Computed values

| Crystal | Space group | System | Theory | Remark | Result |
|---|---|---|---|---|---|
| interstitial N₂ in a-InGaZnO with In:Ga:Zn = 2:1:2 | - | averaged over sites lining the voids | HSE06 hybrid DFT | a learned potential made the glass; not checked against measurements; a lower hop is often missed; one hop doesn't show how mobile it is | smallest site-to-site hopping barrier of N₂ (one hop, charge 0) 1.34 eV |
| Ag at the coincidence-site interface formed by Mo(110) and wurtzite-type AlN(0001̄) with N termination | - | area per solute 0.84 nm², supercell with 6:5 surface cells, rotation angle 19.5°, in-plane strains in AlN of 1.4% and -0.6% | r2SCAN meta-GGA | this method missed its lab check; an idealized interface, with no sites tried inside the AlN | free-surface minus interface segregation energy per solute atom (Rice-Wang, negative = embrittling), with the solute on the Mo fracture surface -0.73 eV; change in ideal work of separation per area, solute remaining on the Mo surface -0.14 J m-2 |
| cubic Y₂O₃ | #206 | Co on the Y site (CoY), charge +2, spin 3, on the Y site with 6 O at a mean 2.28 Å, about C1 symmetry, nucleus: O with 4 Y at 2.20 to 2.37 Å, 5.39 Å from the atom with the most spin | r2SCAN on HSE06 geometries | a lower, rearranged state exists; in a test radical the isotropic part was over 25% off the all-electron value | ¹⁷O hyperfine coupling (A_xx + A_yy + A_zz)/3 -2.64 MHz; ¹⁷O anisotropic HFCC A_aniso (A∥ = A_iso + 2A_aniso) -2.28 MHz |
| bixbyite In₂O₃ | #206 | Mn on the In site (MnIn), indium site having 6 oxygen neighbours, mean distance 2.18 Å, excess of spin-up over spin-down worth 3 μB at charge +1 and 4 μB at charge 0, charge 0 relaxed to a metastable form | DD-r2SCAN | the host also self-traps holes; such values missed their lab check | vertical emission energy for radiative hole capture at charge state 0 0.95 eV |